Relaxed structures from a DFT study of interstitial H near the interface of SiO2 on GaN(1-100)

They can include metastable forms and reference structures, such as a clean host or a free molecule. Learned potentials proposed many of the starting structures, and made any amorphous part.

A periodic cell (Ga80H5N80O70Si35, charge +1), relaxed in r2SCAN:
270
Lattice="12.7344 0 0 0 10.3688 0 -0.7418 0.9081 25.2844" pbc="T T T"
N 10.893 4.701 0.427
Ga 10.906 2.727 0.592
N 4.572 4.837 0.624
Ga 10.934 7.933 0.648
Ga 1.394 8.039 0.608
N 10.855 9.886 0.639
N 1.466 10.028 0.6
Ga 1.405 2.792 0.679
N 7.714 4.608 0.703
N 1.395 4.745 0.668
Ga 7.743 8.013 0.689
Ga 4.595 2.881 0.796
Ga 4.551 8.059 0.802
N 4.624 10.012 0.827
Ga 7.735 2.695 0.942
N 7.701 9.981 0.902
Ga 12.522 0.234 1.487
Ga 9.338 5.36 1.547
Ga 12.482 5.421 1.469
N 12.514 2.184 1.573
Ga 6.17 5.424 1.647
Ga 2.968 5.477 1.588
N 9.345 7.308 1.63
N 12.548 7.372 1.591
Ga 9.351 0.207 1.716
Ga 2.987 0.279 1.687
N 2.983 2.23 1.68
N 9.408 2.151 1.727
N 2.921 7.418 1.675
N 6.163 7.367 1.682
Ga 6.152 0.264 1.831
N 6.114 2.202 1.831
Ga 12.511 2.82 3.408
N 2.971 4.808 3.434
N 9.349 4.771 3.423
N 12.505 4.782 3.352
Ga 12.53 8.005 3.421
N 12.527 9.968 3.373
Ga 9.374 2.818 3.517
Ga 2.967 2.852 3.495
N 6.154 4.799 3.494
Ga 2.941 8.023 3.498
Ga 6.163 7.997 3.514
Ga 9.354 7.968 3.462
N 9.354 9.925 3.524
N 2.966 9.979 3.499
Ga 6.152 2.85 3.6
N 6.152 9.945 3.609
Ga 1.351 5.426 4.332
Ga 10.947 5.416 4.343
Ga 1.351 0.248 4.361
Ga 4.542 0.247 4.445
Ga 7.774 0.225 4.446
Ga 10.964 0.22 4.374
N 1.357 2.203 4.379
N 7.777 2.184 4.448
N 10.964 2.177 4.413
Ga 4.549 5.44 4.391
Ga 7.77 5.419 4.386
N 1.354 7.378 4.416
N 4.543 7.385 4.42
N 7.766 7.363 4.423
N 10.959 7.366 4.396
N 4.538 2.2 4.455
Ga 1.361 2.835 6.209
Ga 10.941 2.828 6.231
N 1.361 4.791 6.194
N 4.561 4.795 6.238
N 7.764 4.784 6.235
N 10.938 4.784 6.205
Ga 1.364 8.019 6.242
Ga 4.554 8.018 6.249
Ga 10.954 8.007 6.232
N 1.364 9.973 6.213
N 10.95 9.959 6.225
Ga 4.555 2.842 6.262
Ga 7.77 2.83 6.264
Ga 7.763 8.009 6.251
N 4.547 9.967 6.268
N 7.763 9.959 6.277
N 2.95 2.197 7.142
Ga 2.952 5.428 7.122
Ga 6.167 5.426 7.143
Ga 12.516 5.426 7.143
Ga 2.949 10.614 7.14
Ga 6.152 10.608 7.147
Ga 12.523 10.605 7.148
N 6.163 2.196 7.162
N 9.359 2.19 7.187
N 12.519 2.191 7.16
Ga 9.358 5.418 7.151
N -0.199 7.378 7.221
N 2.954 7.381 7.186
N 6.151 7.377 7.166
N 9.367 7.371 7.168
Ga 9.364 10.604 7.154
Ga -0.23 2.837 8.976
Ga 2.966 2.841 8.954
Ga 6.169 2.843 8.982
Ga 9.343 2.833 9.018
N -0.222 4.796 8.999
N 2.957 4.799 8.968
N 6.172 4.796 8.993
N 9.355 4.784 9.004
Ga 2.983 8.032 9.007
Ga 6.155 8.02 8.992
Ga 9.365 8.014 8.991
N -0.212 9.964 8.996
N 2.955 9.972 8.979
N 6.142 9.967 8.975
N 9.353 9.969 8.997
Ga -0.199 8.021 9.062
N 1.372 2.185 9.855
N 4.566 2.192 9.863
N 10.934 2.192 9.948
Ga 1.374 5.437 9.896
Ga 4.561 5.441 9.866
Ga 7.768 5.408 9.932
N 7.763 7.361 9.88
Ga 1.377 10.602 9.896
Ga 4.552 10.604 9.889
Ga 7.731 10.628 9.862
Ga 10.94 10.606 9.913
N 7.74 2.214 9.953
Ga 10.927 5.405 9.961
N 4.551 7.394 9.97
N 10.948 7.364 9.989
N 1.415 7.393 10.071
Ga 1.382 2.844 11.636
Ga 4.561 2.852 11.658
N 1.375 4.824 11.713
N 4.558 4.81 11.677
Ga 7.75 8.043 11.662
N 10.937 9.944 11.749
N 1.4 9.955 11.74
N 4.526 9.969 11.714
N 7.701 9.985 11.662
Ga 7.708 2.835 11.808
Ga 10.936 2.831 11.782
N 7.777 4.779 11.803
N 10.899 4.778 11.815
Ga 4.621 8.04 11.816
Ga 10.864 8.013 11.798
Ga 1.709 8.106 11.851
N 2.961 2.242 12.526
N -0.156 2.113 12.615
N 9.331 2.155 12.647
N 6.229 7.334 12.626
Ga 9.295 10.598 12.585
N 6.089 2.15 12.726
Ga -0.18 5.243 12.748
Ga 2.992 5.399 12.659
Ga 6.138 5.38 12.656
N 9.257 7.445 12.727
Ga -0.202 10.516 12.692
Ga 6.13 10.561 12.667
Ga 2.988 10.65 12.731
Ga 9.307 5.432 12.823
N 3.069 7.374 13.085
N 12.055 7.116 13.204
H 9.355 2.406 13.637
H 11.236 6.608 13.577
Si 2.902 2.87 14.179
O 5.989 4.423 14.189
O 2.868 4.459 14.172
O -0.135 9.549 14.248
O 6.008 9.543 14.179
O 9.016 9.845 14.187
H 2.869 10.264 14.188
Si 0.05 2.69 14.265
Si 5.767 2.848 14.338
O -0.183 4.27 14.276
Si 6.301 7.976 14.275
Si 9.114 8.257 14.329
O 9.576 5.154 14.613
Si 12.039 8.133 14.704
O 1.533 2.259 14.787
O 4.282 2.362 14.826
O 5.13 7.071 14.933
Si 3.568 7.517 14.914
O 7.742 7.636 14.951
O 11.68 1.834 15.072
O 10.474 7.981 15.14
O 6.689 2.168 15.435
O 3.655 8.954 15.687
O 2.741 6.504 15.851
O 0.038 7.385 15.904
Si 9.433 4.731 16.172
O 7.96 4.152 16.454
Si 11.393 2.256 16.611
O 10.433 3.522 16.551
Si 7.316 2.729 16.815
O 8.282 1.495 17.123
O 0.068 2.683 17.261
O 9.704 5.861 17.291
Si 3.879 9.2 17.301
O 10.79 1.018 17.444
Si 2.741 6.45 17.498
Si 0.058 7.636 17.52
O 0.379 9.219 17.631
O 2.781 10.333 17.669
O 1.222 6.629 18.024
O 3.614 7.734 17.955
O 5.278 9.649 18
O 6.361 3.01 18.069
O 3.397 5.12 18.124
Si 9.358 1.058 18.207
O 11.454 7.37 18.352
Si 1.44 10.033 18.529
Si 10.11 6.539 18.699
Si 0.436 2.533 18.83
O 9.011 9.989 18.772
O 0.841 1.008 19.141
O 1.629 3.521 19.137
O 8.885 7.474 19.175
O 9.388 2.208 19.348
O 4.156 2.822 19.293
Si 3.113 4.044 19.317
Si 5.741 2.59 19.495
Si 5.624 9.874 19.602
O 11.914 2.962 19.724
O 1.839 9.02 19.694
O 6.049 1.047 19.811
Si 8.536 8.892 19.847
O 10.437 5.581 19.979
O 6.924 9.002 20.058
Si 10.592 2.375 20.427
O 4.306 9.594 20.525
O 6.344 3.443 20.738
O 3.198 4.676 20.79
Si 2.924 8.784 20.848
O 10.932 0.889 20.927
O 3.326 7.24 20.878
O 8.174 5.299 21.19
O 5.512 5.875 21.228
O 9.426 9.101 21.202
Si 9.771 5.044 21.364
O 10.093 3.459 21.508
Si 3.91 5.908 21.514
Si 6.683 4.796 21.553
O 12.063 8.964 21.779
Si 10.725 9.9 21.782
O 2.071 9.128 22.164
O 10.364 5.73 22.739
Si 0.584 9.271 22.798
O 3.494 5.812 23.089
O 0.319 10.86 23.116
O 6.665 4.674 23.177
O 10.533 10.43 23.291
O 2.634 0.889 23.843
O 8.216 11.039 23.82
O 8.272 6.587 23.941
O 5.433 11.072 23.887
Si 9.878 6.456 24.112
O 5.634 6.832 24.145
O 0.544 8.411 24.163
Si 9.75 1.034 24.276
Si 1.098 1.283 24.257
Si 6.894 5.851 24.255
O 10.096 2.599 24.364
O 0.786 2.846 24.362
Si 4.04 6.63 24.361
O 10.435 7.922 24.368
Si 6.867 1.169 24.541
Si 4.035 1.302 24.497
O 4.082 2.898 24.54
O 3.471 8.108 24.519
H 7.068 8.724 24.467
O 6.967 2.741 24.663
H 0.683 5.995 24.987

A periodic cell (Ga80H5N80O70Si35, charge +1), relaxed in r2SCAN:
270
Lattice="12.7344 0 0 0 10.3688 0 -0.7418 0.9081 25.2844" pbc="T T T"
N 10.891 4.701 0.417
Ga 10.905 2.728 0.587
N 4.569 4.84 0.624
Ga 10.932 7.933 0.641
Ga 1.392 8.04 0.609
N 10.854 9.886 0.636
N 1.465 10.03 0.599
Ga 1.403 2.793 0.676
N 7.71 4.608 0.698
N 1.394 4.746 0.664
Ga 7.739 8.015 0.683
Ga 4.592 2.883 0.794
Ga 4.548 8.063 0.8
N 4.622 10.015 0.823
Ga 7.732 2.696 0.939
N 7.698 9.983 0.898
Ga 12.52 0.236 1.484
Ga 9.335 5.361 1.538
Ga 12.48 5.422 1.462
N 12.511 2.185 1.569
Ga 6.167 5.425 1.644
Ga 2.966 5.479 1.587
N 9.342 7.308 1.621
N 12.545 7.373 1.586
Ga 9.349 0.208 1.711
Ga 2.986 0.281 1.686
N 2.981 2.232 1.679
N 9.406 2.152 1.722
N 2.92 7.419 1.675
N 6.159 7.369 1.678
Ga 6.148 0.265 1.829
N 6.111 2.204 1.828
N 12.504 4.783 3.346
Ga 12.51 2.821 3.405
N 2.969 4.808 3.433
N 9.346 4.772 3.416
Ga 12.53 8.006 3.415
N 12.527 9.97 3.37
Ga 9.372 2.82 3.512
Ga 2.966 2.853 3.494
N 6.149 4.8 3.49
Ga 2.939 8.024 3.497
Ga 6.154 7.998 3.51
Ga 9.35 7.969 3.452
N 9.351 9.926 3.52
N 2.965 9.98 3.498
Ga 6.146 2.851 3.598
N 6.146 9.947 3.606
Ga 1.35 5.427 4.33
Ga 10.945 5.418 4.334
Ga 1.351 0.249 4.36
Ga 4.538 0.247 4.45
Ga 7.768 0.228 4.439
Ga 10.962 0.223 4.366
N 1.355 2.204 4.377
N 7.774 2.185 4.443
N 10.962 2.179 4.408
Ga 4.544 5.441 4.392
Ga 7.766 5.42 4.377
N 1.353 7.378 4.413
N 4.537 7.386 4.423
N 7.759 7.363 4.409
N 10.956 7.367 4.384
N 4.535 2.2 4.455
Ga 1.363 2.835 6.208
Ga 10.941 2.831 6.225
N 1.362 4.791 6.191
N 4.556 4.795 6.238
N 7.758 4.784 6.227
N 10.938 4.786 6.197
Ga 1.37 8.018 6.24
Ga 7.745 8.011 6.231
Ga 10.958 8.011 6.215
N 1.367 9.972 6.211
N 10.948 9.964 6.22
Ga 4.55 2.841 6.265
Ga 7.762 2.831 6.258
Ga 4.541 8.017 6.257
N 4.543 9.967 6.274
N 7.754 9.961 6.27
N 2.947 2.194 7.146
Ga 2.949 5.43 7.13
Ga 6.162 5.426 7.14
Ga 9.354 5.416 7.134
Ga 12.518 5.428 7.135
N 9.358 7.369 7.128
Ga -0.206 10.608 7.14
Ga 9.357 10.612 7.134
N 6.161 2.196 7.163
N 9.355 2.196 7.18
N 12.518 2.193 7.155
N -0.201 7.38 7.205
N 2.948 7.383 7.205
N 6.145 7.377 7.162
Ga 2.946 10.609 7.155
Ga 6.147 10.609 7.153
Ga 9.328 8.025 8.92
Ga -0.217 2.842 8.971
Ga 2.96 2.835 8.961
Ga 6.162 2.841 8.984
Ga 9.334 2.843 9.008
N -0.22 4.799 8.991
N 2.953 4.793 8.971
N 6.171 4.795 8.99
N 9.351 4.792 8.993
Ga -0.167 8.026 9.041
Ga 6.13 8.019 8.989
N -0.21 9.969 8.988
N 2.953 9.965 8.993
N 6.143 9.967 8.986
N 9.346 9.976 8.981
Ga 2.957 8.021 9.052
N 1.368 2.17 9.86
N 4.564 2.183 9.865
N 10.93 2.222 9.939
Ga 1.373 5.444 9.909
Ga 4.558 5.437 9.868
Ga 7.765 5.409 9.927
Ga 10.928 5.399 9.939
N 7.759 7.367 9.857
N 10.94 7.362 9.906
Ga 1.378 10.579 9.927
Ga 4.547 10.594 9.905
Ga 7.731 10.633 9.87
Ga 10.941 10.649 9.86
N 7.741 2.216 9.954
N 4.549 7.388 9.984
N 1.393 7.393 10.098
Ga 1.387 2.847 11.637
Ga 7.717 8.046 11.635
Ga 10.651 8.149 11.562
Ga 4.557 2.838 11.661
N 1.376 4.807 11.717
N 4.573 4.795 11.674
N 4.529 9.96 11.733
N 7.719 9.989 11.681
N 10.913 9.996 11.7
Ga 7.707 2.844 11.808
Ga 10.945 2.844 11.78
N 7.795 4.785 11.795
N 10.915 4.812 11.808
Ga 4.586 8.025 11.844
N 1.377 9.918 11.76
Ga 1.496 8.012 12.012
N 2.958 2.22 12.529
N -0.166 2.121 12.614
N 6.249 7.331 12.626
N 9.305 7.42 12.643
Ga 9.291 10.627 12.627
N 6.094 2.148 12.726
N 9.335 2.176 12.658
Ga 3.012 5.395 12.654
Ga 6.151 5.376 12.65
Ga -0.208 10.529 12.674
Ga 2.962 10.615 12.728
Ga 6.123 10.557 12.676
Ga -0.202 5.266 12.758
Ga 9.342 5.422 12.823
N 3.15 7.364 13.11
N 0.187 7.126 13.309
H 9.361 2.466 13.639
H 0.939 6.774 13.925
Si 2.898 2.86 14.175
O 5.987 4.426 14.186
O 2.856 4.451 14.168
O 6.118 9.539 14.194
O -0.318 9.6 14.239
O 9.206 9.77 14.202
H 2.851 10.255 14.196
Si 0.038 2.698 14.266
Si 5.768 2.851 14.335
O -0.203 4.277 14.278
Si 6.376 7.964 14.274
Si 9.222 8.178 14.262
O 9.47 5.038 14.595
Si 12.143 8.093 14.653
O 1.522 2.261 14.785
O 4.284 2.364 14.826
Si 3.655 7.509 14.914
O 7.841 7.593 14.89
O 10.6 7.683 14.914
O 5.223 7.075 14.979
O 11.662 1.855 15.074
O 6.709 2.178 15.422
O 3.729 8.956 15.682
O 2.789 6.52 15.856
O 0.112 7.5 15.95
Si 9.395 4.714 16.179
O 7.933 4.152 16.547
Si 11.38 2.264 16.615
O 10.411 3.524 16.577
Si 7.289 2.714 16.833
O 8.253 1.478 17.143
O 0.058 2.686 17.263
O 9.7 5.885 17.252
Si 3.905 9.217 17.298
O 10.777 1.021 17.44
Si 2.768 6.48 17.508
Si 0.076 7.694 17.567
O 2.778 10.333 17.631
O 0.338 9.281 17.726
O 1.255 6.687 18.042
O 3.651 7.756 17.962
O 5.282 9.687 18.027
O 6.285 2.959 18.052
O 3.415 5.147 18.141
Si 9.351 1.054 18.211
O 11.457 7.36 18.347
Si 1.466 10.081 18.55
Si 10.106 6.534 18.678
Si 0.438 2.573 18.832
O 9.028 9.98 18.773
O 1.59 3.615 19.122
O 0.919 1.077 19.165
O 8.884 7.469 19.165
O 4.103 2.809 19.302
Si 3.097 4.066 19.322
O 9.379 2.202 19.353
Si 5.692 2.585 19.501
Si 5.632 9.882 19.631
O 11.903 2.965 19.725
O 1.878 9.07 19.707
Si 8.546 8.886 19.847
O 6.027 1.059 19.865
O 10.421 5.564 19.954
O 6.939 9.011 20.065
Si 10.585 2.374 20.428
O 4.335 9.575 20.571
O 6.306 3.475 20.712
O 3.206 4.67 20.804
O 10.934 0.888 20.928
O 3.296 7.233 20.873
Si 2.938 8.788 20.869
O 8.163 5.301 21.178
O 5.505 5.905 21.235
O 9.437 9.089 21.201
Si 9.759 5.043 21.349
O 10.082 3.459 21.506
Si 6.668 4.811 21.542
Si 3.902 5.915 21.519
O 12.071 8.964 21.778
Si 10.731 9.897 21.781
O 2.076 9.122 22.182
O 10.355 5.737 22.721
Si 0.586 9.268 22.803
O 3.486 5.818 23.093
O 0.318 10.857 23.118
O 6.655 4.677 23.166
O 10.532 10.427 23.29
O 2.633 0.894 23.839
O 8.215 11.04 23.817
O 8.266 6.584 23.935
O 5.431 11.076 23.883
Si 9.873 6.457 24.1
O 5.629 6.834 24.146
Si 6.887 5.849 24.249
O 0.537 8.407 24.167
Si 9.75 1.033 24.272
Si 1.097 1.284 24.255
O 10.097 2.598 24.36
O 0.783 2.847 24.36
Si 4.035 6.634 24.363
O 10.429 7.922 24.36
Si 6.866 1.172 24.537
Si 4.034 1.306 24.494
O 4.082 2.902 24.538
O 3.468 8.112 24.518
H 7.061 8.726 24.461
O 6.968 2.744 24.658
H 0.683 5.997 24.984

A periodic cell (Ga80H5N80O70Si35, net moment 1 μB), relaxed in r2SCAN:
270
Lattice="12.7344 0 0 0 10.3688 0 -0.7418 0.9081 25.2844" pbc="T T T"
N 10.875 4.715 0.495
Ga 10.887 2.739 0.605
N 1.372 4.763 0.647
N 4.566 4.829 0.594
Ga 1.375 8.061 0.584
N 1.44 10.051 0.574
Ga 1.385 2.811 0.665
N 7.708 4.618 0.69
Ga 4.534 8.044 0.739
Ga 7.724 8.017 0.672
Ga 10.922 7.955 0.654
N 10.83 9.908 0.655
Ga 4.579 2.88 0.779
N 4.604 10.007 0.793
Ga 7.713 2.704 0.932
N 7.681 9.982 0.886
Ga 12.506 0.254 1.487
Ga 12.477 5.445 1.487
N 12.499 2.202 1.563
Ga 6.152 5.43 1.625
Ga 9.314 5.378 1.568
Ga 2.957 5.489 1.552
N 9.325 7.326 1.614
N 2.91 7.431 1.631
N 6.138 7.372 1.648
N 12.542 7.397 1.581
Ga 9.32 0.222 1.718
Ga 2.97 0.288 1.661
N 2.964 2.24 1.655
N 9.382 2.164 1.719
Ga 6.126 0.267 1.81
N 6.092 2.206 1.814
N 12.492 4.803 3.346
Ga 12.495 2.842 3.402
N 2.951 4.825 3.394
N 9.325 4.789 3.422
Ga 12.517 8.031 3.412
N 12.509 9.992 3.36
Ga 9.349 2.837 3.511
Ga 2.947 2.87 3.473
N 6.131 4.813 3.465
Ga 2.926 8.04 3.462
Ga 6.134 8.011 3.487
Ga 9.329 7.991 3.45
N 9.328 9.945 3.516
N 2.944 9.996 3.468
Ga 6.126 2.864 3.584
N 6.125 9.959 3.585
Ga 1.336 0.271 4.347
Ga 1.342 5.45 4.316
Ga 10.929 5.441 4.331
Ga 7.743 0.245 4.432
Ga 10.943 0.245 4.362
Ga 4.515 0.265 4.427
N 1.342 2.225 4.357
N 4.512 2.218 4.431
N 7.75 2.203 4.426
N 10.944 2.2 4.391
Ga 7.74 5.441 4.37
Ga 4.522 5.46 4.364
N 1.345 7.401 4.386
N 4.517 7.404 4.389
N 7.737 7.384 4.391
N 10.939 7.39 4.365
Ga 1.343 2.862 6.195
Ga 4.524 2.865 6.245
Ga 7.741 2.855 6.246
Ga 10.921 2.856 6.215
N 1.347 4.816 6.163
N 4.526 4.817 6.197
N 7.734 4.807 6.203
N 10.918 4.81 6.175
Ga 1.351 8.045 6.22
Ga 4.518 8.042 6.23
Ga 7.731 8.034 6.227
Ga 10.933 8.036 6.207
N 1.345 9.999 6.186
N 4.516 9.991 6.242
N 10.929 9.988 6.201
N 7.732 9.984 6.252
Ga 2.922 0.269 7.136
Ga 6.12 0.264 7.128
Ga 9.338 0.264 7.128
Ga 12.506 0.266 7.13
N 2.925 2.223 7.127
N 6.133 2.218 7.13
N 12.5 2.22 7.132
Ga 9.333 5.449 7.114
Ga 2.929 5.459 7.111
Ga 6.129 5.454 7.104
Ga 12.501 5.457 7.111
N 6.119 7.403 7.126
N 9.341 7.4 7.121
N 9.334 2.219 7.152
N 2.929 7.411 7.172
N 12.514 7.409 7.171
Ga 2.933 2.87 8.949
N -0.236 4.828 8.947
N 2.929 4.826 8.944
N 6.126 4.819 8.929
N 9.329 4.816 8.949
N 6.108 9.993 8.947
Ga -0.247 2.873 8.956
Ga 6.135 2.87 8.956
Ga 9.319 2.867 8.989
Ga 6.109 8.046 8.962
Ga -0.206 8.055 9.022
Ga 2.927 8.057 9.026
Ga 9.342 8.05 8.95
N -0.23 10.002 8.962
N 2.924 10.002 8.964
N 9.327 10.003 8.957
N 1.341 2.217 9.849
N 4.54 2.217 9.842
Ga 4.537 5.467 9.844
N 7.731 7.393 9.808
Ga 7.703 10.652 9.83
N 7.713 2.233 9.902
N 10.911 2.238 9.912
Ga 7.726 5.44 9.856
Ga 1.344 5.491 9.875
Ga 10.907 5.454 9.894
N 4.521 7.419 9.941
N 10.927 7.409 9.912
Ga 1.35 10.622 9.909
Ga 4.52 10.627 9.877
Ga 10.918 10.65 9.873
N 1.369 7.438 10.05
Ga 1.348 2.916 11.628
Ga 4.533 2.876 11.643
Ga 7.731 8.062 11.595
N 7.679 10.01 11.628
Ga 10.915 2.906 11.746
N 4.539 4.832 11.65
N 7.71 4.797 11.673
N 10.905 4.845 11.729
N 1.334 4.88 11.688
Ga 10.919 8.056 11.731
N 1.35 9.987 11.736
N 4.495 9.992 11.695
N 10.922 10.007 11.692
Ga 7.68 2.87 11.757
Ga 4.544 8.057 11.799
Ga 1.378 8.066 11.976
N 2.929 2.265 12.504
Ga 9.284 10.631 12.533
N -0.2 2.215 12.627
N 9.307 2.192 12.594
Ga 6.133 5.391 12.62
Ga 2.958 5.455 12.602
N 6.212 7.355 12.57
N 9.284 7.486 12.597
Ga 6.101 10.572 12.633
N 6.074 2.163 12.7
Ga -0.251 5.441 12.7
Ga -0.236 10.621 12.657
Ga 2.933 10.654 12.696
Ga 9.277 5.428 12.763
N -0.279 7.402 12.896
N 3.057 7.415 13.042
H 9.31 2.466 13.579
Si 2.909 2.917 14.141
O 2.951 4.502 14.113
O 9.084 9.848 14.143
Si 0.031 2.865 14.246
O -0.172 4.448 14.221
O 6.078 4.415 14.175
Si 6.311 7.981 14.216
Si 9.143 8.253 14.183
O 6.024 9.553 14.153
H 2.856 10.32 14.174
Si 5.782 2.85 14.319
O -0.28 9.726 14.256
Si 12.108 8.187 14.484
O 1.508 2.408 14.776
O 4.284 2.398 14.806
Si 3.559 7.505 14.816
O 7.782 7.639 14.846
O 5.138 7.085 14.895
O 10.545 7.869 14.903
O 11.68 2.084 15.148
O 6.675 2.107 15.421
O 10.011 5.413 15.497
H 10.397 6.296 15.58
O 2.683 6.483 15.707
O 3.614 8.912 15.66
O 0.073 7.536 15.779
O 8.596 3.477 16.303
Si 11.62 2.155 16.758
Si 7.441 2.472 16.777
Si 9.752 4.478 16.775
O 11.057 3.611 17.159
O 10.699 0.939 17.273
O 8.06 1.081 17.286
Si 2.641 6.334 17.33
Si 3.791 9.051 17.281
O 0.35 2.053 17.419
Si -0.073 7.508 17.402
O 2.602 10.074 17.699
O 3.198 4.93 17.888
O 1.113 6.502 17.853
O 3.587 7.54 17.868
O 0.153 9.019 17.937
O 6.596 3.126 17.992
O 11.235 7.012 17.977
O 5.173 9.563 17.979
O 9.305 5.277 18.095
Si 9.372 0.916 18.189
Si 1.384 9.718 18.709
Si 10.061 6.422 18.939
O 9.247 9.888 18.92
Si 0.625 2.169 19.014
O 9.483 2.162 19.237
O 1.845 3.143 19.29
Si 3.143 4.064 19.26
O 8.888 7.444 19.337
Si 5.968 2.684 19.423
O 4.427 3.12 19.383
Si 5.604 9.933 19.524
O 0.936 11.033 19.523
O 6.086 1.096 19.599
O 1.972 8.624 19.726
O 12.059 2.757 19.757
Si 8.538 8.883 19.951
O 6.918 9.077 20.014
O 10.698 5.813 20.304
Si 10.639 2.318 20.378
O 4.277 9.794 20.476
O 3.069 5.021 20.558
O 6.708 3.339 20.717
Si 3.04 8.815 20.918
O 10.83 0.85 20.98
O 8.324 5.329 21.248
O 5.576 5.629 21.154
O 3.792 7.451 21.227
O 10.182 3.451 21.427
O 9.342 9.071 21.364
Si 9.909 5.043 21.494
Si 4.013 5.905 21.503
Si 6.854 4.716 21.55
O 12.039 8.973 21.786
Si 10.677 9.876 21.853
O 2.063 9.235 22.121
Si 0.58 9.322 22.769
O 10.439 5.588 22.94
O 3.558 5.667 23.061
O 0.296 10.908 23.081
O 6.792 4.653 23.173
O 10.545 10.416 23.365
O 2.61 0.914 23.824
O 8.207 11.054 23.809
O 5.417 11.073 23.861
O 8.301 6.62 23.96
O 5.644 6.788 24.075
O 0.569 8.457 24.129
Si 1.074 1.313 24.237
Si 6.93 5.851 24.243
Si 9.895 6.447 24.2
Si 9.733 1.05 24.297
O 0.767 2.877 24.341
Si 4.05 6.573 24.311
O 10.07 2.618 24.364
O 10.471 7.913 24.393
H 7.026 8.729 24.448
Si 6.848 1.167 24.529
Si 4.019 1.309 24.476
O 4.075 2.903 24.518
O 3.474 8.052 24.459
O 6.931 2.738 24.66
H 0.644 6.01 24.966
